Compound & Space group & Theory & E$_f$ [eV per atom] \\
\hline
Ga7P4Sb3 & R3m & PBEsol & -0.20 \\